Calculated properties

| formula | space group | system | method | remark | result |
|---|---|---|---|---|---|
| BaPdP | - | (11-20) surface slab, ≈8-Å-thick layer, indices in the ordered crystal's lattice basis | r²SCAN | - | calculated E_gap 0.00 eV |
| ScHfAu4 | P4/mmm | (110) surface, 7.5 Å film | GGA-PBEsol | - | surface energy per unit area 1.38 J/m2 |
| W2Rh3Co3 | P-6m2 | neutral W-on-Rh antisite, 24-atom cell | AM05 | - | N(E) within ~0.4 eV of EF 0.922 states/eV per atom; spin polarisation near the Fermi level -0.89 %; total spin magnetic moment of the cell 1.071 Bohr magnetons; largest local magnetic moment (spin contribution) 0.178 Bohr magnetons |
| (1 0 0)-oriented Y2Sc2AlN5 surface | No. 12 | 14.1 Å thick | GGA-PBEsol | - | electron work function 2.97 eV |
| PbMn2Br6 | C2/m | sheet, 2 layers | optB86b-vdW+U | - | magnetic moment per atom 1.11 μB per atom |
| Ba2SnBi2 | Immm | (001) surface, 5.1 Å film | HSE | doubtful: it includes the strain energy of another functional's geometry | surface energy per unit area 0.69 J/m2 |
| RhPt | No. 129 | - | PET-MAD-S 1.6 (machine-learned potential) | - | mean atomic volume 14.6 A^3/atom |
| CaMgAsO4F | No. 15 | Sb at the As position (SbAs), on 1 of 4 sublattice sites | revPBE0 | - | calculated widest band gap in the vicinity of the Fermi level 6.493 eV; calculated energy gap between occupied and unoccupied states 6.493 eV |
| Au2Zn2Al | Cmc21 | - | PET-OMat-S (machine-learned potential) | - | lowest optical-branch frequency at the BZ center (negative for an imaginary mode) 31.32 cm⁻¹ |
| MgIr2Sn2 | No. 59 | - | r²SCAN | - | lattice parameter a 4.320 Å; b 4.452 Å; c-axis lattice parameter 9.773 Å |
| (1 0 0)-oriented IrAu2Zn5 surface | No. 139 | 8.0 Å thick | SOGGA | - | N(E) within ~0.2 eV of EF 0.279 states/eV per atom |
| Zn5HgTe6 | No. 157 | - | HSE | - | calculated E_gap 1.77 eV |